Simulation summary

With transition-state theory on optB88-vdW//r2SCAN+rVV10, we obtain for the reaction Al(iBu)3 → Al(iBu)2* + iBu* (Al(iBu)3 = triisobutylaluminium) at a full inhibitor layer of butanethiol (bound by BuSH → C4H9S* + ½ H2; 5.7 per nm²), less one molecule per cell, on clean Ru(0001) (1.57 nm² cell, gas at 10 Pa) (remark: not checked against measurements; from a constrained structure, not a true saddle; with estimated vibrations) a log10 of the rate constant from the adsorbed state in s⁻¹ at 250 °C of -28.8.
With r2SCAN+rVV10, we obtain for the reaction Cl* + RuO4 → RuO4Cl* (bound by one of its O in the place of that Cl) on low-cristobalite SiO2(101) carrying 4.9 surface-bound Cl per nm² (1.63 nm² cell) a Ru–Cl bond length of the newly formed bond in the product of 2.35 Å and an O–Si bond length of the newly formed bond in the product of 1.62 Å.
With r2SCAN+rVV10, we obtain for the reaction MoF6 → MoF5* + F* at a full inhibitor layer of butylphosphonic acid (bound by BuPO3H2 → PC4H10O3* + ½ H2; 5.4 per nm²) on clean W(110) (1.48 nm² cell) (remark: not checked against measurements; the inhibitors move aside, over an unknown barrier) an energy of the adsorbed products relative to the separated reactants of -1.22 eV.
With r2SCAN+rVV10, we obtain for the reaction MoO2Br* + H2 → MoHOBr(OH)* on AlN(0001), with NH2 on three in four of the top Al atoms and NH3 on the rest, carrying the product of N-H* + MoO2Br2 → N-MoO2Br* + HBr (1.00 nm² cell) (remark: the polar slab has an unscreened field; the precursor's own reaction is doubtful; the reference surface relaxed to a lower form) a H–O bond length of the newly formed bond in the product of 0.96 Å and a Mo–H bond length of the newly formed bond in the product of 1.75 Å.
With r2SCAN+rVV10, we obtain for the reaction MoOCl4 → MoCl4* + O* on bare Rh(111) (0.99 nm² cell) (remark: not checked against measurements; r2SCAN+rVV10's magnetism here may be an artefact) a reaction energy to the adsorbed products relative to the separated reactants (annealed surface) of -3.69 eV.
Calculations on the reaction Ru(EtCp)2 → Ru(EtCp)* + EtCp* (Ru(EtCp)2 = bis(ethylcyclopentadienyl)ruthenium) at a full inhibitor layer of 1,2-ethanedithiol (bound by ethanedithiol → C2H5S2* + ½ H2; 6.1 per nm²), less one molecule per cell, on bare Cu(111) (1.48 nm² cell, gas at 10 Pa) with transition-state theory on rev-vdW-DF2//r2SCAN+rVV10 (remark: not checked against measurements; a surface atom is drawn up, over an unknown barrier; from a constrained structure, not a true saddle; the reference layer relaxed to a lower form; with estimated vibrations) yield a log10 of the rate constant from the adsorbed state in s⁻¹ at 250 °C of -19.1.
Calculations on the reaction MoO2Cl2 → MoO2Cl* + Cl* on aminated m-HfO2(001) (3.8 μ-NH2 and 3.8 μ-OH per nm²) (1.06 nm² cell, gas at 10 Pa) with transition-state theory on optB88-vdW//r2SCAN+rVV10 (remark: r2SCAN+rVV10 missed its lab check on sticking probabilities; a lower path may exist; the slab has a lower form) yield a log10 of the rate constant from the adsorbed state in s⁻¹ at 250 °C of 6.1.
With transition-state theory on rev-vdW-DF2//r2SCAN+rVV10, we obtain for the reaction [CH3O3S]* + Mo(CO)6 → [CH3O3S]Mo(CO)5* + CO at a full inhibitor layer of methanesulfonic acid (bound by MeSO3H → CH3SO3* + ½ H2; 5.6 per nm²), less one molecule per cell, on clean TiN(100) surface (1.78 nm² cell, gas at 10 Pa) (remark: not checked against measurements; with estimated vibrations) an Arrhenius activation energy of the surface reaction starting from the adsorbed state at 250 °C of 1.37 eV, a log10 of the rate constant from the adsorbed state in s⁻¹ at 250 °C of -2.6, a decadic logarithm of the reverse reaction rate constant, k in s⁻¹, at 250 °C of 4.5, an activation energy from the local Arrhenius slope for gaseous product desorption at 250 °C of 0.84 eV, a log10 k in s⁻¹ for the product desorption step at 250 °C of 9.3 and a log10 γ (γ = reaction probability per collision) at 250 °C of -13.6.
With transition-state theory on optB88-vdW//r2SCAN+rVV10, we obtain for the reaction Ru(acac)2(CO)2 → Ru(acac)2(CO)* + CO (Ru(acac)2(CO)2 = bis(acetylacetonato)dicarbonylruthenium) on hydroxylated monoclinic ZrO2(-111), with 4.5 bridging OH per nm² (1.33 nm² cell, gas at 10 Pa) (remark: r2SCAN+rVV10 missed its lab check on sticking probabilities; crowded by its periodic images; includes a rearrangement of the surface; the adsorbed molecule has a nearly broken bond; with estimated vibrations) a log10 of the rate constant from the adsorbed state in s⁻¹ at 250 °C of -11.5.
With transition-state theory on rev-vdW-DF2//r2SCAN+rVV10, we obtain for the reaction Si-H* + GeCl4 → Si-Cl* + GeHCl3 on (2×1)-reconstructed Si0.5Ge0.5(100) with each dimer atom capped by one H (1.22 nm² cell, gas at 10 Pa) (remark: this method missed its lab check on sticking probabilities; one random arrangement of the alloy; with estimated vibrations) a log10 of the rate constant from the adsorbed state in s⁻¹ at 250 °C of 1.7.
With transition-state theory on optB88-vdW//r2SCAN+rVV10, we obtain for the reaction Mo(cht)(CO)3 → Mo(cht)(CO)3* (between the inhibitors; Mo(cht)(CO)3 = tricarbonyl(cycloheptatriene)molybdenum) at a full inhibitor layer of bis(dimethylamino)dimethylsilane (bound by SiMe2(NMe2)2 → SiC6H17N2* + ½ H2; 2.0 per nm²) on clean Mo(110) (1.54 nm² cell, gas at 10 Pa) (remark: not checked against measurements; from a constrained structure, not a true saddle; the inhibitors move aside, over an unknown barrier; the top may be a constrained point on the way into the layer; with estimated vibrations) a log10 of the rate constant from the adsorbed state in s⁻¹ at 250 °C of 1.3.
Calculations on the reaction SiMe2(NMe2)2 → SiMe2(NMe2)* + NMe2* (SiMe2(NMe2)2 = bis(dimethylamino)dimethylsilane) on wz-CoO(0001) with 5.7 bridging OH nm⁻², as a model of the native oxide on cobalt (1.40 nm² cell, gas at 10 Pa) with transition-state theory on rev-vdW-DF2//r2SCAN+rVV10 (remark: this method missed its lab check on sticking probabilities; includes a rearrangement of the surface; this method nearly closes the oxide's gap) yield an Arrhenius activation energy of the surface reaction starting from the adsorbed state at 250 °C of 0.66 eV, a log10 of the rate constant from the adsorbed state in s⁻¹ at 250 °C of 8.5 and a log10 of the forward turnover frequency in s⁻¹ at 250 °C, neglecting the reverse reaction of -3.4.